First-principles data

F at the Σ17 (530)[001] symmetric tilt grain boundary in bcc W, substituting for W, 3.42 solute atoms per nm² | LAK + Landauer transport (remark: the same calculation in r2SCAN missed its lab check on pure metals' clean boundaries; the solute changed the boundary's structure; may not be converged) | additional specific resistance due to the solute -0.020 fΩ m² | RA product 1.75 fΩ m² | average probability of electron reflection 56.2 % | ballistic Landauer conductance per unit area 0.3213 ×10¹⁵ S/m²
Sn at the Σ3 (112)[1-10] symmetric tilt grain boundary in fcc Ir, substituting for Ir, 5.52 solute atoms per nm² | LAK + Landauer transport (remark: the same calculation in r2SCAN missed its lab check on pure metals' clean boundaries; may not be converged) | additional specific resistance due to the solute 0.317 fΩ m² | RA product 0.920 fΩ m² | average probability of electron reflection 64.4 % | ballistic Landauer conductance per unit area 0.7001 ×10¹⁵ S/m²